NH3 adsorbed on bare Cu(100), coverage 0.99 per nm², intact by RPBE => shortest bond from adsorbate N to surface Cu 2.16 Å